Calculated properties

[HSE06] α-gallium nitride, iron substitutional on gallium paired with a tin substitutional on gallium (Fe_{Ga}–Sn_{Ga}), charge +1, spin 5/2, about Cs symmetry, nucleus: N with 2 Ga at 1.96 Å, 1 Fe at 1.99 Å and 1 Sn at 2.04 Å, 1.99 Å from the atom with the most spin: principal component of A(¹⁴N) with the smallest absolute value = 4.24 MHz, ¹⁴N A-tensor eigenvalue of intermediate magnitude = 4.44 MHz, largest-magnitude principal value of the ¹⁴N hyperfine tensor = 7.24 MHz, core polarisation term of the ¹⁴N isotropic HFCC = -1.26 MHz
[ωB97X-D3(BJ)] gas-phase ligand exchange Rh(Me-amd)(CO)2 + Si2H6 → RhH(CO)2 + CH3NC(CH3)N(CH3)SiH2SiH3, Me-amd: N,N'-dimethylacetamidinate: Δ_rS(298 K, 1 bar) = 31.5 J/(mol K), ΔZPE of reaction = 0.1 kJ mol⁻¹
[ωB97M-V/C-PCM//B3LYP-D4] the aqueous cleavage of the Si-O bond of Si(CH3)2-O in the ring Si(CH3)2O(SiH2O)3 (a cluster model of a low-k organosilicate) by water, 3 further explicit waters, in pure water, direct path with no adduct (remark: this method missed its lab check): effective activation Gibbs energy at 25 °C (maximum rise above the lowest preceding minimum, reactants included) = 143.2 kJ mol⁻¹, log10 k (Eyring, per bond, k in s⁻¹, 25 °C, pure water) = -12.3
[r2SCAN] HfZrO4 [Pc], Rh on Hf's site, net spin 0 μB at charge -3 and 1 μB at charge -4, in a metastable form at charge -3 (remark: it has rearranged away from the named sites; one charge is never the lowest (negative U); from an extrapolated curve; such barriers missed their lab check, and real ones can be far lower): electron capture barrier from Marcus theory (initial charge state -3) = 0.09 eV
[rev-vdW-DF2] elementary step MoI4(ads) + SiI3(ads) → MoI3(ads) + SiI4(ads) on Mo/Si-terminated tetragonal MoSi2(110) (remark: this method puts whole depositions too far uphill): energy change of the surface reaction, each species adsorbed on its own = 1.16 eV
[harmonic transition-state theory on RPBE//rev-vdW-DF2] CoH(PF3)3(ads) → Co(PF3)3(ads) + H(ads) on the Co(0001) surface (remark: a bond is so stretched that an adsorbate may be little more than its pieces; a ligand is bound by another atom than usual): log10 of the reverse rate constant in s⁻¹ at 300 °C, per site at unit coverages = 11.0
[r2SCAN] ruthenium [P6_3/mmc], periodically ordered alloy containing 1 Nb_Ru per 16 Ru lattice sites, charge-neutral Ru15Nb cell with P-6m2 symmetry, under [0001] uniaxial tensile stress, remaining stresses zero: energy relative to the unstrained structure at 1% tensile strain = 2.2 meV/atom, energy relative to the unstrained structure at 2.5% tensile strain = 14.0 meV/atom, energy relative to the unstrained structure at 5% tensile strain = 53.2 meV/atom, energy relative to the unstrained structure at 7.5% tensile strain = 112.9 meV/atom, energy relative to the unstrained structure at 8.8% tensile strain = 149.0 meV/atom, energy relative to the unstrained structure at 10% tensile strain = 188.1 meV/atom
[r2SCAN] amorphous mixed oxide of indium, gallium and zinc in the atomic proportions 1:4:1, 12 O atoms (those within 4 Å of the defect) at an O vacancy (charge 0; the missing O was bonded to 2 Ga and 1 Zn; nearest metals Ga at 1.5 Å, Ga at 1.6 Å, Zn at 2.2 Å, Zn at 3.6 Å and Zn at 3.6 Å) (remark: not checked against measurements; a learned potential made the glass): average O 1s XPS binding-energy shift (initial-state approximation, referenced to the same atoms without the defect) = 0.07 eV
[harmonic transition-state theory on optB88-vdW//rev-vdW-DF2] scission of surface-bound Al(CH3)3 into surface-bound Al(CH3)2 and CH3 on Mo(321) predosed with Cl to 7.2 atoms/nm², A = 1.11 nm² (remark: the same calculation in rev-vdW-DF2 missed its lab check on clean surfaces' barriers; the layer rearranges into a higher form than its reference, and a lower one may exist; may be too fast, as any rise to the separated fragments isn't counted): log10(s_r) at 300 °C, with s_r the reactive sticking coefficient without blocking by the layer = -3.8
[LDA] Mg-doped antipolar orthorhombic Pbca Hf0.25Zr0.75O2 with 6.25% Mg on the cation sites and 3.12% charge-compensating O vacancies on the O sites, fully relaxed, single Zr23Hf7Mg2O62 SQS (remark: not checked against measurements): computed band gap E_g (counting any defect levels) = 3.73 eV
[HSE06] ordered In0.25Al0.75As [P-43m], rhenium substitutional on aluminum (Re_{Al}), ordered alloy (remark: spin-orbit coupling matters here, and is left out; less sure for a partly filled d or f shell): transition level ε(0/+) measured from the VBM = 0.74 eV, transition level ε(0/+) measured down from the CBM = 1.41 eV, transition level ε(-/0) measured from the VBM = 1.77 eV, transition level ε(-/0) measured down from the CBM = 0.38 eV
[LAK ΔSCF on r2SCAN geometries] amorphous gallium-zinc oxide (1:2 Ga:Zn), Ga atom (with a share of the trapped electrons; neighbours O at 1.91, 1.93 and 2.00 Å; nearest metal Zn at 2.47 Å; 1.42 Å from the defect) at an O vacancy (charge 0; the missing O was bonded to 1 Ga and 3 Zn; nearest metals Ga at 1.4 Å, Zn at 2.0 Å, Zn at 2.4 Å, Zn at 2.5 Å and Ga at 3.4 Å) (remark: not checked against measurements; a learned potential made the glass; includes a lasting rearrangement of the glass): Ga 2p chemical shift in binding energy, referenced to the average of all Ga sites in the defect-free film = -0.66 eV
[HSE06 on r2SCAN geometries] amorphous gallium-zinc oxide (5:1 Ga:Zn), O atom (bonded to 2 Ga and 1 Zn at 1.80 to 1.93 Å), defect-free, melt-quenched sample 6 (remark: such values missed their lab check; a learned potential made the glass): ¹⁷O C_Q = 5.09 MHz
[HSE06 on r2SCAN geometries] amorphous indium-zinc oxide (1:1 In:Zn), Zn atom (bonded to 5 O; to 4 O without the defect; 2.51 Å from the defect) at interstitial H (charge -1; as a hydroxyl; nearest metals Zn at 2.5 Å, Zn at 2.7 Å, In at 2.8 Å, In at 2.8 Å and In at 3.0 Å) (remark: such values missed their lab check; a learned potential made the glass; it may ionize in a larger cell; metals trap two of the electrons, and in HSE06 such forms are almost never as stable as charge +1): C_Q (e²qQ/h) of ⁶⁷Zn = 16.7 MHz
[r2SCAN] O vacancy near the interface of amorphous Al2O3 on bixbyite In2O3(001), interface 1, depth 4.0 Å into a-Al2O3, 3 aluminum neighbors (remark: one site in one model; shallow levels aren't counted; includes a wider rearrangement of the stack; a lower structure may be missing): q (stable for all E_F in the bixbyite In2O3 gap) = 2 e
[r2SCAN+rVV10] CO on an unpassivated rutile GeO2(110) surface, intact molecule, surface coverage 0.93 nm^-2: shortest C-Ge bond length between adsorbate and surface = 2.28 Å, largest C-O bond length change upon adsorption = -0.008 Å
[r2SCAN] amorphous mixed oxide of indium, gallium and zinc in the atomic proportions 1:2:1, Ga atom (bonded to 4 O; 2.46 Å from the defect) at an O vacancy holding two H (charge +2; as one H on metal and a hydroxyl; the missing O was bonded to 2 Ga and 1 Zn; nearest metals Ga at 1.6 Å, Zn at 2.7 Å, Ga at 2.8 Å, Ga at 2.8 Å and Ga at 3.1 Å) (remark: such values missed their lab check; a learned potential made the glass; the sign means little, as η is near 1): quadrupole interaction constant C_Q of the ⁷¹Ga nucleus = -21.6 MHz, η (EFG) = 0.92
[RPBE] Ta substituting for Si at the coincidence interface of Si-terminated CoSi2(111) with Ta-terminated WC-type TaN(0001), interfacial solute density of one atom per 0.86 nm², 7:12 surface cells in coincidence at 10.9°, TaN side strained by -2.2% and -2.2% (remark: not checked against measurements; an idealized interface, with no sites tried inside the TaN): minimum segregation energy over all sites, relative to a substitutional site in bulk CoSi2 (negative if bound) = -0.55 eV
[HSE06-D3(BJ)//r2SCAN+rVV10] β-Si3N4(0001) terminated with 6.0 OH and 6.0 NH groups per nm², reaction O-H* + WF6 → O-WF5* + HF (first ligand exchange), simulation cell of area 1.50 nm² (remark: not checked against measurements; includes a rearrangement of the surface; other bonds change too): binding energy of the reactant to the surface (negative if bound) = -0.57 eV
[LAK on r2SCAN geometries] amorphous indium-zinc oxide (5:1 In:Zn), In atom (neighbours O at 2.06, 2.09, 2.13, 2.15 and 2.42 Å; nearest metal In at 3.15 Å; 2.48 Å from the defect) at an O vacancy with one H 3.6 Å away (charge 0; as H on metal; the missing O was bonded to 4 In; the metals nearest to the vacant site are In at 2.0 Å, In at 2.2 Å, In at 2.4 Å, In at 2.5 Å and In at 3.5 Å) (remark: a learned potential made the glass; it may ionize in a larger cell; this form is never the stable one in HSE06): s-like net spin within the atom's PAW radius = 0.005 electrons, p spin population ρ_p inside the atom's PAW sphere = -0.002 electrons, d-orbital spin population in the atom's PAW sphere = 0.001 electrons
[PBEsol on r2SCAN geometries] pentatitanium trisilicide [P6_3/mcm], rhodium substitutional on titanium (Rh_{Ti}), most favorable crystallographically distinct site, rich conditions limited only by the pure elements or spontaneous vacancies, no other intermetallics or compounds included (remark: not checked against measurements): Rh impurity formation energy in the Ti-rich limit, referenced to bulk Rh = -0.01 eV, Rh impurity formation energy in the Si-rich limit, referenced to bulk Rh = -1.36 eV
[rev-vdW-DF2] bare p(2x2) Si(100) slab with buckled Si–Si dimers, band of the torsion of CH3 bonded to N (mixed with the motion of the slab's own bonds; 3 modes per cell) at the reacting site after the step HfCp(NMe2)3 → Hf(C5H5)(NMe2)2* + NMe2*, simulation cell of 1.2 nm² (remark: the product may have lower forms; less sure, as it couples to atoms that were held): mean harmonic wavenumber weighted by IR intensity = 348 cm^-1
[PBEsol ΔSCF on r2SCAN+rVV10 geometries] Ir(111), with a quarter layer of O in fcc hollows (2×2), surface O atom (bonded to H, and to Si of the adsorbate; 1.9 Å above the adsorbate-free surface's top heavy atom) beside reacted SiH3(NMe2) (split into C2H7NSi (on Ir and O), H (on Ir) and OH (with O from the slab, with no bond to the surface)), coverage 0.98 per nm² (remark: its lab check passed, but had no case like this; other products may be lower): O 1s core-level binding energy relative to E_F (calibrated against one experimental peak) = 531.29 eV
[r2SCAN+rVV10] NF3 adsorbed on bare Cu2O(111), coverage 0.81 per nm², intact (remark: at best metastable, as a reacted form is lower in r2SCAN+rVV10): total Bader charge summed over the adsorbate atoms, net of nuclear charge = -0.06 e, ΔE_vac on adsorption = -0.24 eV
[r2SCAN-D4//ωB97X-D3(BJ)] the reactant complex of the gas-phase protolysis Si(OCH3)4 + HCOOH → Si(OCH3)3(OCHO) + CH3OH, singlet (remark: not checked against measurements): ΔH_298 with respect to the isolated reactants = -37.6 kJ mol⁻¹
[DD-r2SCAN] bixbyite indium(III) oxide, sodium substitutional on indium (Na_{In}), In site in a shell of 6 O, mean radius 2.19 Å, charge states +1 and 0 with net moments of 1 μB and 0 μB respectively (remark: the same atoms are lower as another defect; the carrier changes its orbital on the way; the host also self-traps holes; such barriers missed their lab check, and real ones can be far lower): Marcus barrier for hole capture in charge state 0 = 0.00 eV
[r2SCAN] InP [F-43m], interstitial F at the In core of the 30° Shockley partial, Burgers vector 1/6⟨112⟩, line along ⟨110⟩, glide plane (111), core structure: glide set, with its core atoms paired along the line, one defect per 16.7 Å of line (remark: this method missed its lab check in Si; includes the potential of a charged line, which depends on the cell): dislocation binding energy (positive = attractive), E_F at 65% of the gap above the VBM, charge +1 at the core and -1 in the bulk = 1.39 eV, dislocation binding energy of the defect with charge +1, positive if attractive = 2.73 eV
[transition-state theory on HSE06//r2SCAN+rVV10 with r2SCAN+rVV10's prefactor] a single Sn adatom on monolayer MoSe2 (remark: the same calculation in r2SCAN+rVV10 missed its lab check on barriers): hopping rate per path in the easiest direction at 25 °C = 2.8e+08 s⁻¹, hopping rate per path in the easiest direction at 100 °C = 1.1e+09 s⁻¹, hopping rate per path in the easiest direction at 250 °C = 5e+09 s⁻¹
[HISS] O interstitial near the interface of SiO2 on both c-plane faces of 4H-SiC (model no. 3), 0.7 Å into the amorphous SiO2 from interface 1, the Si face, (0001), of 4H-SiC against SiO2, bonded to 1 C + 1 Si at charge +2, bonded to 2 Si at charge -2 (remark: one site in one model; a charge may be bound only by the small cell; the same calculation in HSE06 missed its lab check): effective Hubbard correlation energy U of the defect at charge 0 = 3.56 eV, effective Hubbard correlation energy U of the defect at charge -1 = -0.13 eV
[HSE06 on r2SCAN geometries] amorphous indium-gallium oxide (2:1 In:Ga), O atom (bonded to 4 In; 3.30 Å from the defect) at interstitial H (charge -1; as H on metal; nearest metals In at 1.9 Å, In at 1.9 Å, Ga at 2.6 Å, In at 3.2 Å and Ga at 3.3 Å) (remark: such values missed their lab check; a learned potential made the glass; usually not the lowest form at this charge; includes a lasting rearrangement of the glass; the sign means little, as η is near 1): ¹⁷O C_Q = -2.45 MHz
[r2SCAN] scandium trialuminide [Pm-3m], L1_2 structure, uniaxial tension along [210], all other stress components relaxed: spacing of the Al-Al neighbours stretched most by the load at 0% strain in tension = 2.887 Å, spacing of the Al-Al neighbours stretched most by the load at 1% strain in tension = 2.913 Å, spacing of the Al-Al neighbours stretched most by the load at 2.5% strain in tension = 2.952 Å, spacing of the Al-Al neighbours stretched most by the load at 5% strain in tension = 3.019 Å, spacing of the Al-Al neighbours stretched most by the load at 7.5% strain in tension = 3.088 Å, spacing of the Al-Al neighbours stretched most by the load at 10% strain in tension = 3.160 Å
[PBEsol] HfO2 (Pbcn, SG 60) with lanthanum at 6.25% of cation sites, charge neutrality being kept by oxygen vacancies at 1.56% of oxygen sites, Hf30La2O63 SQS supercell, one configuration, matched to the polar phase's (111) plane at +1% biaxial strain, own lowest-energy orientation (remark: not checked against measurements): pseudocubic short-axis length = 5.031 Å, intermediate pseudocubic lattice constant = 5.207 Å, longest pseudocubic lattice constant = 5.478 Å